* In16PbSe7S16 (P1, #1): HSEsol volume 30.1 Å³ per atom
* Os3AsP5 (Pmn21, #31): r²SCAN+rVV10 volume 15.1 Å³ per atom
* Au2Ti3C2 (R-3m, #166): r2SCAN volume 13.4 Å³ per atom
* SnNi3Ge2 (P6/mmm, #191): LDA volume 14.2 Å³ per atom